Crystal  Case  Theory  Remark  Result
cyclo[C(CH2CH3)(SiI2)CHCHCHCH]* → cyclo[C(CH2CH3)(SiI)CHCHCHCH]* + I* on Si-terminated IrSi(011) (b < a < c)  -  r2SCAN+rVV10//rev-vdW-DF2  the same calculation in rev-vdW-DF2 missed its lab check  energy barrier for the surface reaction from the adsorbed initial state 0.19 eV
AlB2-type niobium diboride  cell and coordinates from the r²SCAN meta-GGA  PBEsol + Boltzmann transport with a constant mean free path  the same calculation in r2SCAN missed its lab check  ordinary RH at 295 K (H ∥ a, low-field limit, negative if electron-like) -1.47 ×10⁻¹⁰ m³/C; ordinary Hall coefficient R0 in the low-field limit (T = 295 K, H ∥ c, negative for electrons) -0.709 ×10⁻¹⁰ m³/C; 295 K ordinary Hall coeff. (low field, avg. over directions, − for electrons, + for holes) -1.22 ×10⁻¹⁰ m³/C
gaseous AlF(NH2)2  name: diamidofluoroaluminium  ωB97M-V//ωB97X-D3(BJ)  -  cation relaxation energy (E_relaxed − E_neutral geometry) -0.24 eV
Si-for-Mo substitution at the CSL interface of tetragonal MoSi2(110) and WC-type TaN(0001) (N-terminated)  antisite areal density 1/0.71 nm⁻², 4:9 coincidence-site supercell, twisted by 0.1°, with 2.8% and 2.5% strain on TaN  RPBE  the same calculation in r2SCAN missed its lab check; an idealized interface, with no sites tried inside the TaN; the fracture surfaces are metastable  change in work of separation per antisite atom from the Rice–Wang model, antisite on the TaN fracture surface, negative for embrittlement -2.18 eV
a-Ga-Zn-O (cation ratio Ga:Zn = 2:1)  O atom (neighbours Ga at 1.86 Å (which has 3 O), Ga at 1.87 Å (4 O), Ga at 2.06 Å (5 O); 2.69 Å from the defect) at an O vacancy holding one H (charge 0; as H on metal; the missing O was bonded to 2 Ga and 1 Zn; nearest metals Ga at 1.6 Å, Ga at 1.8 Å, Zn at 2.1 Å, Ga at 3.2 Å and Ga at 3.3 Å)  HSE06 on r2SCAN geometries  not checked against measurements; a learned potential made the glass; this form is never the stable one in HSE06  ¹⁷O isotropic hyperfine coupling constant -48.8 MHz; smallest-magnitude principal component of the oxygen-17 hyperfine interaction -35.0 MHz; ¹⁷O HFC tensor principal value of intermediate magnitude -35.7 MHz; ¹⁷O hyperfine principal value (largest in magnitude) -75.6 MHz
entrance complex for the MoOF3 + CH3F abstraction channel of the gas-phase MoOF4 + CH3 reaction  multiplicity = 2  PBE0-D3(BJ)//ωB97X-D3(BJ)  not checked against measurements  relative enthalpy at 298 K (vs. separated reactants) -20.9 kJ mol⁻¹
reaction C6H6* → cyclo[CCHCHCHCHCH]* + H* on Si-terminated C49-TiSi2(021) (axes a < c < b)  -  rev-vdW-DF2  -  stretched C-H bond length in the TS geometry (bond breaking) 1.54 Å; magnitude of the imaginary frequency at the transition state in the rigid-slab approximation 1031 cm⁻¹; q_Bader(ads) at the TS -0.64 e; zero-point energy correction to the forward activation energy -0.18 eV
C16 copper dialuminide  Pt replacing Al  GGA-PBEsol  not checked against measurements  ΔEf at a hydrostatic volume change ΔV/V0 = -1.5% -34 meV; ΔEf at a hydrostatic volume change ΔV/V0 = +1.5% 34 meV; strain-induced change in formation energy, (001) biaxial strain of -2% 39 meV; strain-induced change in formation energy, (001) biaxial strain of +2% -110 meV; strain-induced shift in formation energy, uniaxial stress along [100], ε = -1% 7 meV; strain-induced shift in formation energy, uniaxial stress along [100], ε = +1% -16 meV
uncovered (111) face of iridium  C atom (in CH3Ga; bonded to 3 H and Ga) of reacted GaMe3 (split into CH3Ga (on Ir) and 2 × CH3 (on Ir)), surface concentration Γ = 0.98 nm⁻²  r2SCAN ΔSCF on r2SCAN+rVV10 geometries  its lab check passed, but had no case like this; other products may be lower  BE(C 1s) relative to the Fermi edge with single-line experimental calibration 283.53 eV
gas-phase dissociation ZnH(NMe2)⁻ → ZnH + NMe2⁻  -  ωB97M-V//ωB97X-D3(BJ)  not checked against measurements; the ion is at best metastable  D(0 K) 2.23 eV
intermediate in the gas-phase formation of IrClF5 and SiCl3F from IrF6 and SiCl4 via ligand exchange  quartet, whose only reacting bonds are the old Ir-F and the new Si-F  PBE0-D3(BJ)//ωB97X-D3(BJ)  not checked against measurements; strong spin-orbit coupling is left out  relative enthalpy at 298 K (vs. separated reactants) 71.8 kJ mol⁻¹
(Ca, Ti) co-doped layered hexagonal GaN with 8.33% Ca and 8.33% Ti on the cation sites, layers held flat  zero pressure, one Ga40Ca4Ti4N48 SQS  GGA-PBEsol  not checked against measurements  energy difference from the wurtzite phase, E − E_wurtzite 325.6 meV per formula unit